| Formula | Symmetry | System | Method | Remark | Result | lab value |
|---|---|---|---|---|---|---|
| Rb₂Be₂BrCl₅ | Cm | - | r2SCAN | - | mean electronic dielectric constant ε∞ 2.479; n∞ (orientational average) 1.575 | - |
| Rb₂CdF₂I₂ | I4/mmm | - | WC | - | atomic volume 27.9 Å^3/atom | - |
| η-Ti₃N₂ | - | - | HSE06 | - | formation energy from the elements -1.23 eV per atom | - |
| Y4PAsBi2 | P2/m | - | BEEF-vdW | - | formation energy from the elements -1.18 eV per atom | - |
| CaAg₂GaGe | I4mm | - | r2SCAN+SOC | - | D(E) averaged from about 0.2 eV below to about 0.2 eV above EF 0.395 states/eV per atom | - |
| TiRuAl₂ | F4̄3m | - | HSE06 | without LO-TO splitting | highest Γ-point phonon frequency 388 1/cm | - |
| MgIr3 | Imm2 | at 12 GPa | optPBE-vdW | - | calculated band gap 0.00 eV | - |
| NiAu₄Ag | P4/mmm | - | EAM (force field) | - | atomic volume 16.0 Å^3/atom | - |
| WMoIrCo | Pmmm | (001)-plane biaxial strain: -1.2% | PBEsol | - | D(E) averaged from about 0.2 eV below to about 0.2 eV above EF 0.590 states/eV per atom; Fermi-surface average of vF 5.637 10⁵ m/s; energy relative to the unstrained structure 7.081 meV per atom; mean in-plane stress (negative in compression) -6.790 GPa | - |
| InBiO2 | C2/m | - | LDA | doubtful: it includes the strain energy of another functional's geometry | formation energy from the elements -1.50 eV per atom | - |
| W₂VMoC₄ | R3m | - | BEEF-vdW | - | atomic volume 10.2 Å^3/atom | - |
| Zr₂SnS₆ | C2/m | - | mBEEF | doubtful: it includes the strain energy of another functional's geometry | formation energy from the elements -1.25 eV per atom | - |
| CaCuAl | P6̄m2 | - | SCAN | doubtful: it includes the strain energy of another functional's geometry | relative energy vs. the P6̄2m polymorph 57.40 meV per atom | - |
| PtAlSn | F4̄3m | - | PBEsol+SOC | - | D(E) averaged from about 0.2 eV below to about 0.2 eV above EF 0.331 states/eV per atom; Fermi-surface average of vF 9.280 10⁵ m/s | - |
| Ga2Al3P4As | Imm2 | - | AM05 | - | calculated minimum direct band gap 1.509 eV | - |
| MoAg | P2₁/m | - | PBEsol | doubtful | Fermi-surface average of vF 4.747 10⁵ m/s | - |
| W₂C | R3̄m | - | LDA | - | formation energy from the elements -0.04 eV per atom | W2C (phase not stated): formation enthalpy = -6.3 kcal/mol (298 K, combustion calorimetry) |
| WMoRh2 | P4/mmm | - | PBEsol | - | elastic stiffness c13 206.0 GPa; elastic stiffness c33 518.3 GPa; elastic stiffness c44 206.2 GPa; ν_VRH 0.271; vL (polycrystal) 6.168 km s⁻¹; polycrystalline shear wave velocity 3.456 km s⁻¹ | - |
| Ir₂CuAl₄ | R3̄m | [11̄00], [112̄0] shear strain component = +1.5% | r2SCAN | - | D(E) averaged from about 0.2 eV below to about 0.2 eV above EF 0.233 states/eV per atom; energy relative to the unstrained structure 0.850 meV per atom; shear stress σs 1.248 GPa | - |
| CsScS₂ | P6₃/mmc | - | PBEsol | - | isotropic shear modulus μ (Hill approximation) 30.76 GPa; Young's modulus (Voigt–Reuss–Hill average) 76.80 GPa; elastic stiffness c11 87.90 GPa; elastic stiffness c12 30.27 GPa; elastic stiffness c13 28.15 GPa | - |
| Ag4InGa3Sb4 | Pm | - | SG4 | - | atomic volume 21.1 Å^3/atom | - |
| Ba5SSe4 | Immm | +2.4% uniaxial strain along [010] | PBEsol | without LO-TO splitting | highest Γ-point phonon frequency 195 1/cm | - |
| ZnGdPtGe₂ | I4̄m2 | lattice fixed to that of MgGdPtGe₂ | SevenNet-l3i5 (machine-learned potential) | without LO-TO splitting | highest Γ-point phonon frequency 213 1/cm | - |
| In₄GaP₄As | Imm2 | - | r2SCAN+SOC | doubtful: it includes the strain energy of another functional's geometry | formation energy from the elements -0.39 eV per atom | - |